Calculated properties

Q: What does CCSD(T)//ωB97X-D3(BJ) give for the reaction SbO₂Br(g) + e⁻ → SbO₂⁺(g) + Br⁻(g) + e⁻ (remark: not checked against measurements; a ground state's spin is unsure)?
A: The thermochemical threshold energy at 0 K is 9.13 eV.

Task: estimate the r2SCAN meta-GGA result for Cr on Si's site in 4H-SiC (space group P63mc) (4H polytype, hexagonal (h) Si site, neutral, 2 unpaired electrons).
Answer: distance from Cr to C (the 4 nearest C) 1.95 Å and stretching force constant between Cr and C (the 4 nearest C) 10.4 eV/Å²